Calculated properties

Compound, Space group, System, Theory, Remark, Surface energy γ [J m⁻²], experimental value
CsRbCd2Br6(01-12) slab, R32, -, r²SCAN+rVV10, -, 0.2, -
AgAuInGaTe3Se(100) slab, P1, -, DFT-r2SCAN, perhaps lowered by a distortion, 0.3, -
AgBi3O6(100) slab, P21/c, -, DFT-r2SCAN, -, 0.6, -
MgAgAl, Cmcm, (112) surface, DFT-r2SCAN, -, 1.0, -
LuYCo4(01-12) slab, P-3m1, -, DFT-r2SCAN, -, 1.6, -
orthorhombic-I ZrO2, Pbca, (121) surface, DFT-r2SCAN, -, 1.3, "ZrO2 (monoclinic, P21/c): mean surface energy 3.4 J/m² (surface enthalpy, anhydrous surface, averaged over facets, calorimetry on nanoparticles)"
ZnIn3As3Te(10-11) slab, R3m, -, r²SCAN+rVV10, may be polar, 0.8, -
AgBe2AlTe4, I-42m, (101) surface, DFT-r2SCAN, -, 0.4, -